Simulation summary

H₂S on unpassivated, bare Au(111), not dissociated, surface concentration 0.86E14 cm-2 / r2SCAN+rVV10 (remark: the real surface's reconstruction is left out) / minimum S-Au distance between adsorbate S and surface Au 2.65 Å / largest-magnitude change in S-H bond length on adsorption (signed) 0.005 Å